DFT results

compound, space group, case, theory, remark, formation energy [eV atom⁻¹], expt.
Zr₂PtS₂Se₄, No. 156, -, rev-vdW-DF2, -, -1.10, -
NiIrGe₂, No. 11, -, PBEsol, -, -0.23, -
C40 niobium disilicide, -, -, PBEsol, -, -0.66, formation enthalpy -138 kJ/mol (298 K)
VRuGa, No. 194, -, LDA, -, -0.28, -
Mn₃Co₂IrSi₆, No. 12, -, r²SCAN-L, -, -0.29, -
V10Si6C, P-31m, -, PBEsol, -, -0.71, -
Cr₆GaGe, No. 200, -, MACE-MPA-0 (machine-learned potential), -, -0.09, -
Ti₇Co, No. 200, -, HSE06, doubtful: it includes the strain energy of another functional's geometry, 0.22, -
zinc tin phosphide, No. 39, -, PBEsol, -, -0.16, ZnSnP2 (I-42d): formation enthalpy -86.6 kJ/mol
Mg2InBi5, I4/mmm, -, PET-OMat-S (machine-learned potential), doubtful: it relaxed to a cell whose proportions differ from the given one's by over 8%, 0.04, -
LuTeSe₂O, No. 129, -, mBEEF, doubtful: it includes the strain energy of another functional's geometry, -1.53, -
Cd2GeS4, I-42m, -, HSE06, -, -0.60, -
Ta₄AlSn, No. 97, -, r²SCAN+SOC, -, 0.01, -
Ti₄AuAsC₂, No. 187, -, MACE-MPA-0 (machine-learned potential), -, -0.80, -
cesium lead bromide, No. 63, -, PET-OMat-S (machine-learned potential), -, -1.45, -
Be₂CdHgSe₄, No. 121, -, HSE06, -, -0.65, -
Ba₂Pb₄HfO₈, No. 139, -, r2SCAN, -, -2.11, -
Nb5C4N, R-3m, -, SG4, -, -0.76, -
Al₂WO₆, No. 162, -, WC, -, -2.69, -
Sc4FeCo, P4/mmm, -, PBEsol, -, -0.20, -
Zr₂Nb₂Si₃, No. 12, -, HSE06, -, -0.56, -
gallium tantalate, No. 1, -, PBEsol, -, -2.49, -
Sc5TiRu8In2, P2/m, -, PBEsol, -, -0.42, -
AgGaSO, No. 7, "P1 configuration, 50% heteroatomic pairs", r²SCAN+D4, doubtful: it includes the strain energy of another functional's geometry, -0.99, -